Calculated properties

| Crystal | Space group | Case | Theory | Remark | Result |
|---|---|---|---|---|---|
| NH2/H-terminated GaN(10-10) (one NH2 on each surface Ga, one H on each surface N) | - | band of the bend of NH bonded to Ga and Hf (one mode per cell) at the reacting site after the step N-H* + HfCl4 → N-HfCl3* + HCl, 1.0 nm² surface cell | DFT-PBEsol | not checked against measurements; the product may have lower forms | infrared intensity (per cell, field normal to the surface) 27 km/mol |
| the gas-phase abstraction Ru(MeCp)2 + H → Ru(cyclo[C(CH2)CHCHCHCH])(MeCp) + H2 | - | - | PW6B95-D3(BJ)//ωB97X-D3(BJ) | the same calculation in ωB97M-V missed its lab check on activation energies | activation enthalpy at 298 K (from separated reactants, doublet path) 22.3 kJ/mol |
| a-InGaZnO4 cooled at a rate of 3 × 10¹² K/s | - | Zn atom (bonded to 4 O; 3.60 Å from the defect) at an O vacancy (charge +2; the missing O was bonded to 3 Ga; nearest metals Ga at 1.6 Å, Ga at 2.1 Å, Ga at 2.7 Å, Ga at 2.7 Å and In at 3.2 Å) | LAK on r2SCAN geometries | such values missed their lab check; a learned potential made the glass; includes a lasting rearrangement of the glass | quadrupole coupling C_Q of ⁶⁷Zn -13.4 MHz |
| diamond (carbon) | - | substitutional Cr dopant, charge -1, spin 1/2, about D2d symmetry, nucleus: C with 4 C at 1.50 to 1.56 Å, 2.56 Å from the atom with the most spin, mean of 4 alike | r2SCAN on HSE06 geometries | in a test radical the isotropic part was over 25% off the all-electron value | isotropic ¹³C hyperfine coupling a 36.0 MHz; axial ¹³C hyperfine coupling b (A∥ = a + 2b) 2.16 MHz |
| extra O atom at an interstitial site near the amorphous HfO2/amorphous In3GaZn2O8 interface | - | in a-In3GaZn2O8 0.5 Å from interface 2, nearest neighbours 1 Hf + 1 O + 2 Zn when q = 0, 2 Hf + 1 Zn when q = -2 | DFT-r2SCAN | one site in one model; one charge is only metastable; the glass itself may hold the carrier; includes a wider rearrangement of the stack; the defect moves or rebonds away from this site; the same calculation in HSE06 missed its lab check | transition level above valence band of amorphous In3GaZn2O8 (0/-1) 1.84 eV; transition level above valence band of amorphous In3GaZn2O8 (-1/-2) -0.42 eV |
| AlH(CH3) on Al/Co-terminated CoAl(110) with 14.3 preadsorbed Al atoms/nm² | - | supercell area of 0.91 nm² | rev-vdW-DF2 | - | shortest bond from adsorbate Al to surface Al 2.59 Å; shortest bond from adsorbate H to surface Al 1.70 Å; Al-C bond length within the adsorbate 1.97 Å; C-H bond length within the adsorbate 1.10 Å; Al-H bond length within the adsorbate 1.87 Å |
| beta-trisilicon tetranitride | - | C-on-Si substitution neighboring a Mg-on-Si substitution, charge -1, spin 1/2, about C1 symmetry, nucleus: Mg with 4 N at 1.94 to 2.02 Å, part of the defect, 3.24 Å from the atom with the most spin | DFT-HSE06 | - | quadrupole coupling eQVzz/h of ²⁵Mg 6.54 MHz; field-gradient asymmetry η 0.29; net spin on the atom (in its Voronoi cell) -0.002 electrons; net s spin on the atom (in its PAW sphere) -0.001 electrons; net p spin on the atom (in its PAW sphere) -0.001 electrons |
| amorphous In-Zn-O with In:Zn = 2:1 | - | O atom (bonded to 3 In and 1 Zn at 2.10 to 2.19 Å), pristine structure from quench run 5 | LAK on r2SCAN geometries | such values missed their lab check; a learned potential made the glass | quadrupole coupling C_Q of ¹⁷O 1.94 MHz |
| amorphous Ga-Zn-O with Ga:Zn = 5:1 | - | O atom (bonded to 3 Ga; 3.02 Å from the defect) at interstitial H (charge -1; as H on metal; nearest metals Ga at 1.5 Å, Ga at 2.5 Å, Ga at 2.8 Å, Ga at 2.9 Å and Ga at 2.9 Å) | LAK on r2SCAN geometries | such values missed their lab check; a learned potential made the glass; usually not the lowest form at this charge; includes a lasting rearrangement of the glass | quadrupole coupling C_Q of ¹⁷O 5.27 MHz |
| antipolar orthorhombic (Pbca) ZrO2 co-doped with 6.25 cat.% Ba and 12.5 cat.% Ta | - | cell and ions relaxed to zero stress, single Zr26Ta4Ba2O64 SQS cell | DFT (LDA) | not checked against measurements | energy relative to the polar Pca21 phase -15.3 meV per formula unit |
| hydroxyl-covered m-HfO2(-111) with terminal OH at 2.3/nm², bridging OH at 2.3/nm² and H2O at 2.3/nm² | - | C atom (bonded to 3 H and C) of intact adsorbed EtSH, θ = 0.76 nm⁻² | r2SCAN ΔSCF on r2SCAN+rVV10 geometries | not checked against measurements | core-level C 1s binding-energy shift (relative to C bonded to 3 H and C in gaseous EtSH) -0.78 eV; initial-state part of the C 1s shift (relative to C bonded to 3 H and C in gaseous EtSH) 0.41 eV; final-state (screening) part of the C 1s shift (relative to C bonded to 3 H and C in gaseous EtSH) -1.19 eV |
| α-cristobalite SiO2(101) slab bearing 4.9 single silanols (≡Si-OH) per square nanometer of surface | - | band of the O-H stretch of weakly hydrogen-bonded OH bonded to Si (the higher in wavenumber of 2 such; 2 modes per cell) at the reacting site before the step O-SiMe3* + HfCl4 → O-HfCl3* + SiMe3Cl (earlier: SiMe3(NMe2) binds at O-H and loses NMe2 as HNMe2), 1.6 nm² surface cell | DFT-PBEsol | not checked against measurements; rough, from few k-points | infrared intensity (per cell, summed over both in-plane directions) 880 km/mol |
| Si(100)-(2×1):H with one H bonded to each Si of every dimer | - | band of the Si-H stretch of SiH bonded to three Si (4 modes per cell) at the reacting site after the step Si-H* + Ru(EtCp)(dmpd) → Si-Ru(EtCp)* + Hdmpd (dmpd = 2,4-dimethylpentadienyl), 1.2 nm² surface cell | DFT-PBEsol | not checked against measurements; the product may have lower forms | infrared intensity (per cell, field normal to the surface) 33 km/mol |
| beta-Ga2O3 | C2/m | Mo on Ga's site, charge +2, spin 1/2, on the Ga site with 6 O at a mean 2.00 Å, about Cs symmetry, nucleus: Ga with 4 O at 1.82 to 1.91 Å, 3.52 Å from the atom with the most spin, mean of 2 alike | DFT-HSE06 | the isotropic part lacks core polarization | isotropic ⁶⁹Ga hyperfine coupling a 9.01 MHz; axial ⁶⁹Ga hyperfine coupling b (A∥ = a + 2b) 0.78 MHz |
| Pt_Zr in a-ZrB2 | - | averaged over sites | DFT-r2SCAN | a learned potential made the glass | Bader charge of Pt -0.78 e; Bader volume of Pt 19.9 Å³; magnetic moment of Pt 0 μB; distance from Pt to its nearest atom 2.20 Å |
| a-In2O3 | - | O atom (bonded to 3 In; 3.02 Å from the defect) at interstitial H (charge -1; as a hydroxyl; nearest metals In at 2.3 Å, In at 2.7 Å, In at 2.7 Å, In at 2.8 Å and In at 3.1 Å) | HSE06 on r2SCAN geometries | such values missed their lab check; a learned potential made the glass; it may ionize in a larger cell; metals trap two of the electrons, and in HSE06 such forms are almost never as stable as charge +1; includes a lasting rearrangement of the glass | quadrupole coupling C_Q of ¹⁷O 5.20 MHz |